trigonal Pt₃TeSe₅ in P3m1 by r²SCAN (remark: doubtful: it includes the strain energy of another functional's geometry) → energy of formation -0.42 eV/atom
trigonal FeMoAl in P3̄m1 by LAK (remark: not the ground state; doubtful: it includes the strain energy of another functional's geometry) → energy of formation -0.01 eV/atom
rhombohedral SnPb₃SeTe₃ in R3m by PBEsol+SOC (remark: doubtful: it includes the strain energy of another functional's geometry) → energy of formation -0.35 eV/atom
tetragonal RbAgS in P4/nmm by r²SCAN → energy of formation -0.74 eV/atom
tetragonal HgIn₂Te₄ in P4̄2m by RPA@r2SCAN → energy of formation -0.35 eV/atom
tetragonal BeZn₃S₄ in I4̄2m by r²SCAN → energy of formation -1.05 eV/atom
anti-Ruddlesden-Popper Na₄OI₂ by r²SCAN → energy of formation -1.55 eV/atom
trigonal ordered CdS₀.₅Se₀.₅ in P3m1 by optB86b-vdW → energy of formation -0.62 eV/atom
rhombohedral LiLaSn₂O₆ in R3 by SevenNet-0+D3(BJ) (machine-learned potential) → energy of formation -2.25 eV/atom
tetragonal TiIrCoGe in I4̄m2 by PBEsol → energy of formation -0.60 eV/atom
rhombohedral ordered Ge₀.₆₂₅Sn₀.₃₇₅ in R3m by N12 → energy of formation 0.05 eV/atom
orthorhombic Ag₂Bi₂SeSF₄ in Amm2 by PET-MAD-S 1.6 (machine-learned potential) → energy of formation -1.44 eV/atom
trigonal Hf₂PtS₃Se₃ in P3m1 by vdW-DF3-opt2 → energy of formation -1.13 eV/atom
scheelite-type SrZnF₄ by PET-MAD-S 1.6+D3(BJ) (machine-learned potential) → energy of formation -3.45 eV/atom
Co3Cu in P4/mmm by vdW-DF (remark: doubtful: it includes the strain energy of another functional's geometry) → energy of formation 0.12 eV/atom
rhombohedral Pb₄GeSe₃Te₂ in R3m by PBEsol → energy of formation -0.38 eV/atom